Computed values

Task: estimate the LDA result for tetragonal TiZn2Si (titanium zinc silicide) (space group No. 123) (+2% biaxial strain in the (001) plane).
Answer: N(E) within ~0.2 eV of EF 0.291 states/eV per atom, ⟨vF⟩ 6.408 10⁵ m/s, E_strained − E_unstrained 9.394 meV/atom and direction-averaged in-plane stress σip (positive for tension) 5.342 GPa